Calculated properties

Crystal; Space group; Functional; α_c (300 K, MLIP) [10⁻⁶/K]
Y3Zn6Ga5; Immm; a learned potential, quasi-harmonic to first order, on a structure that the potential relaxed and DFT didn't; 16.4